Calculations on the reaction Si2Cl6 → Si(SiCl3)Cl2* + Cl* at a full inhibitor layer of aniline (bound by aniline → C6H6N* + ½ H2; 4.5 per nm²) on clean TiN(100) surface (1.78 nm² periodic slab model) with rev-vdW-DF2//r2SCAN+rVV10 (remark: not checked against measurements) yield a reaction energy (from the separated reactants to the adsorbed products) of 1.10 eV.
Calculations on dicarbonyl(methylcyclopentadienyl)(nitrosyl)molybdenum adsorbed on a full inhibitor layer of aniline (bound by aniline → C6H6N* + ½ H2; 2.6 per nm²) on clean Mo(110) (in-plane cell area 1.54 nm², pressure of the gas 10 Pa) with transition-state theory on rev-vdW-DF2//r2SCAN+rVV10 (remark: not checked against measurements; with estimated vibrations) yield a log10 of the equilibrium fractional coverage by the intact molecule, ignoring reactions (250 °C) of -8.9.